Simulation summary

## Ga₄InAsSb₄ (R3m)
BEEF-vdW results
density of states within about 0.2 eV of the Fermi energy: 0.044 states/eV per atom